Simulation summary

| Formula | Case | Method | Remark | out-of-plane electric field E_film (negative if opposed to the polarization P) [MV/cm] |
|---|---|---|---|---|
| tetragonal KNbO3(001) thin film (space group P4mm) with vanadium (001) top and bottom electrodes shorted together | 16 cation planes thick, ending in NbO2 below and KO above, bcc V strained to fit the film, abrupt single-domain model, polarized away from the top interface, reached by spontaneous reversal from the opposite polarity | PBEsol on r²SCAN+rVV10 geometries | not checked against measurements; the electrode is strained by up to 5.8%; sensitive to the k-mesh; carriers spilled into the film in r2SCAN+rVV10, so barriers and fields reflect a pinned band edge, not the interface | 0.5 |
| a shorted capacitor of tetragonal (P4mm) PbZr0.5Ti0.5O3 (001) between Ni-ended NiAl(001) electrodes | 16 cation planes thick, ending in (Zr,Ti)O2 below and PbO above, ordered alloy, CsCl-type NiAl strained to fit the film, abrupt single-domain model, polarized away from the top interface | r²SCAN+rVV10 | not checked against measurements; carriers spilled into the film in r2SCAN+rVV10, so barriers and fields reflect a pinned band edge, not the interface | -5.7 |
| shorted ferroelectric capacitor of (001)-oriented ZrO2 (space group Pca2_1) with VO2-terminated SrVO3(001) electrodes | thickness 8 cation planes, electrode cubic perovskite SrVO3 matched to the film lattice, ideal abrupt monodomain model, polarization measured from the cubic fluorite reference | RPBE on r²SCAN+rVV10 geometries | not checked against measurements; the electrode is strained by up to 6.3%; an electrode reconstructed; sensitive to spin | 7.6 |
| MFM capacitor at V = 0 (film: Pca21 Hf0.5Zr0.5O2 (001), both electrodes: Mo (110)) | 8 cation planes thick, ordered alloy, bcc Mo strained to fit the film, abrupt single-domain model, polarization counted from cubic fluorite, with Ti in place of all the outermost cations at its top interface, polarized toward the top interface | PBEsol on r²SCAN+rVV10 geometries | not checked against measurements | 2.8 |
| short-circuited Pt(111)/Hf0.5Zr0.5O2(111)/Pt(111) capacitor with the film in the ferroelectric Pca2_1 phase | 6 cation planes thick, ordered alloy, fcc Pt strained to fit the film, abrupt single-domain model, polarization counted from cubic fluorite, with La in place of all the outermost cations and 1/2 O removed for each outermost cation at its top interface, polarized away from the top interface | r²SCAN+rVV10 | not checked against measurements | -6.8 |
| MFM capacitor at V = 0 (film: Pca21 HfO2 (001), both electrodes: TiN (111) with Ti termination) | 8 cation planes thick, rock-salt TiN strained to fit the film, abrupt single-domain model, polarization counted from cubic fluorite, with 1/2 F added for each outermost cation at its top interface, polarized toward the top interface | TASK on r²SCAN+rVV10 geometries | not checked against measurements | -2.0 |
| (0001)-oriented wurtzite Al0.67Sc0.33N between short-circuited titanium-terminated TiN(111) electrodes | 8 cation planes, ordered zigzag-chain alloy, strained rock-salt TiN (film lattice), abrupt monodomain, Ru replacing the metal of the top electrode's first plane, P toward the top interface | r²SCAN+rVV10 | not checked against measurements; the electrode is strained by up to 5.6% | 6.3 |
| MFM capacitor at V = 0 (film: Pca21 ZrO2 (111), both electrodes: Ru (0001)) | 6 cation planes thick, hcp Ru strained to fit the film, abrupt single-domain model, polarization counted from cubic fluorite, with 1/2 O added for each outermost cation at its top interface, polarized away from the top interface | r²SCAN+rVV10 | not checked against measurements | -1.5 |
| tetragonal P4mm PbTiO3 (001) grown on a SrO-terminated SrRuO3(001) bottom electrode and capped with a Pt(001) top electrode, in short circuit | 17 cation planes ending in TiO2, cubic perovskite SrRuO3 and fcc Pt electrodes coherently matched to the film, abrupt single-domain model, P pointing from the top interface toward the bottom | RPBE on r²SCAN+rVV10 geometries | not checked against measurements; carriers spilled into the film in r2SCAN+rVV10, so barriers and fields reflect a pinned band edge, not the interface | -2.8 |
| a shorted capacitor of wurtzite Al0.67Sc0.33N (0001) between Co(0001) electrodes | 8 cation planes thick, ordered alloy with zigzag chains of the rarer cation, hcp Co strained to fit the film, abrupt single-domain model | PBEsol on r²SCAN+rVV10 geometries | not checked against measurements; an electrode reconstructed | 0.4 |
| wurtzite Al0.67Sc0.33N(0001) capacitor with short-circuited W(110) electrodes | 8 cation planes thick, ordered alloy with zigzag chains of the rarer cation, bcc W strained to fit the film, abrupt single-domain model, with 1/3 N removed for each outermost cation at its top interface, polarized away from the top interface | RPBE on r²SCAN+rVV10 geometries | not checked against measurements | 2.8 |
| MFM capacitor at V = 0 (film: Pca21 Hf0.5Zr0.5O2 (001), both electrodes: W (110)) | up-polarized monodomain film of 8 cation planes, chemically ordered, abrupt contacts, mismatch taken up by straining the bcc W, cubic fluorite as the zero of P, top contact with a complete Sc layer replacing the outermost cations and 1/2 O missing per cation replaced | TASK on r²SCAN+rVV10 geometries | not checked against measurements; the film became distorted at an interface | -3.9 |
| wurtzite Al0.67Sc0.33N(0001) capacitor with short-circuited Mo(110) electrodes | 8 cation planes thick, ordered alloy with zigzag chains of the rarer cation, bcc Mo strained to fit the film, abrupt single-domain model, with Pt in place of the metal of the electrode's first plane at its top interface, polarized toward the top interface | RPBE on r²SCAN+rVV10 geometries | not checked against measurements; an electrode reconstructed | 3.1 |
| MFM capacitor at V = 0 (film: Pca21 ZrO2 (001), both electrodes: TiN (111) with Ti termination) | 8 cation planes thick, rock-salt TiN strained to fit the film, abrupt single-domain model, polarization counted from cubic fluorite, with 1/2 O added and 1/2 H added for each outermost cation at its top interface, polarized toward the top interface | r²SCAN+rVV10 | not checked against measurements | -1.1 |
| a shorted capacitor of polar (Pca21) Hf0.5Zr0.5O2 (001) between Ta-ended TaN(111) electrodes | 8 cation planes thick, ordered alloy, rock-salt TaN strained to fit the film, abrupt single-domain model, polarization counted from cubic fluorite, with 1/2 F added for each outermost cation at its top interface, polarized toward the top interface | r²SCAN+rVV10 | not checked against measurements; an electrode reconstructed | -1.3 |
| tetragonal P4mm KNbO3(001) slab between two Rh-terminated RhAl(001) contacts held at the same potential | 16 cation planes thick, ending in NbO2 below and KO above, CsCl-type RhAl strained to fit the film, abrupt single-domain model, polarized toward the top interface, reached by spontaneous reversal from the opposite polarity | LDA on r²SCAN+rVV10 geometries | not checked against measurements; the electrode is strained by up to 5.6%; sensitive to the k-mesh; carriers spilled into the film in r2SCAN+rVV10, so barriers and fields reflect a pinned band edge, not the interface | -0.5 |